When orthorhombic ordered Mg0.5Hg0.25Zn0.25Se0.25Te0.75 (Amm2) is calculated with DFT (r2SCAN), the formation energy is -0.78 eV per atom. We ran hybrid DFT (HSE06) on rhombohedral Sr4CoAg3 (R-3m) (remark: not the ground state) and found that its density of states within about 0.2 eV of the Fermi level is 0.763 states/eV per atom, its spin polarisation near the Fermi level is -4.54 % and its largest spin moment on one atom is 2.058 μB. We ran DFT (LDA) on trigonal Pt2PdSe6 (P-31m) (P-31m atomic arrangement with 33% mixed pairs) (remark: doubtful: it includes the strain energy of another functional's geometry) and found that its formation energy is -0.37 eV per atom. When trigonal ordered Ga0.5Al0.5P0.25As0.75 (P3m1) (+2% strain along the [0001] axis, no transverse cell relaxation) is calculated with PBEsol+D3(BJ), the mean electron effective mass is 0.31 electron masses. When orthorhombic SrSnSe2 (Pmc2_1) is calculated with DFT-PBEsol, the volume is 28.7 Å³ per atom. When monoclinic MoRu2 (C2/m) ([100] axis strained uniaxially by +1%) is calculated with DFT-PBEsol, the density of states within about 0.2 eV of the Fermi level is 0.833 states/eV per atom, the energy relative to the unstrained cell is 1.835 meV/atom and the uniaxial stress, positive in tension is 4.164 GPa. When monoclinic NbSn2Se6 (C2/m) (under 2 GPa) is calculated with DFT (LDA), the theoretical band gap is 0.00 eV. We ran SOGGA on La2Mo4O15 (P21/c) (-0.5% biaxial strain in the (001) plane) and found that its theoretical band gap is 3.29 eV. We ran DFT (r2SCAN) on AgInSn (C2/m) (+1% uniaxial strain along [001]) and found that its longest distance from Ag to its first shell of neighbours is 2.938 Å. We ran MACE-MPA-0 (machine-learned potential) on tetragonal NaFeP (P4/nmm) (under 1.5 GPa) and found that its volume is 15.7 Å³ per atom. We ran DFT-PBEsol on cubic ZrCo2Al (Pm-3m) and found that its density of states within about 0.4 eV of the Fermi level is 0.747 states/eV per atom, its spin polarisation near the Fermi level is 7.85 %, its largest spin moment on one atom is 0.512 μB, its energy relative to the Fm-3m order is 108.1 meV/atom, its shear modulus (Hill average) is 58.04 GPa and its Young's modulus (Hill average) is 155.0 GPa. We ran DFT (r2SCAN) on hexagonal Hf4C2AsS (P-6m2) ([0001] axis strained uniaxially by -1%) and found that its lattice constant a is 3.411 Å, its lattice constant c is 12.06 Å, its density is 11.54 g/cm³, its mean distance to the nearest neighbour is 2.396 Å, its shortest distance from C to its first shell of neighbours is 2.293 Å and its longest distance from C to its first shell of neighbours is 2.319 Å.